Calculated properties

substitutional Cl_Si at the coincidence-site interface of C54-structure TiSi2(001) with bcc-Ta(110), substituting for Si 3.1 Å from the interface plane, one solute atom per 1.18 nm², matched at 6:15 surface cells, rotated by 10.7°, Ta strained by 1.6% and 0.2%, with a the shortest axis and c the longest | DFT (r2SCAN) (remark: not checked against measurements; an idealized interface, with no sites tried inside the Ta) | ΔE_seg from a substitutional site in bulk TiSi2 (negative = attractive) -0.92 eV
Sb substituting for Si at the coincidence interface of C54 TiSi2(001) with N-terminated TiN(111), one solute atom per 1.38 nm², matched at 7:19 surface cells, rotated by 4.2°, TiN strained by -3.1% and -3.6%, with a the shortest axis and c the longest | DFT (r2SCAN) (remark: not checked against measurements; an idealized interface, with no sites tried inside the TiN) | ΔE_seg for the lowest-energy segregation site, bulk TiSi2 substitutional reference (negative = attractive) -0.86 eV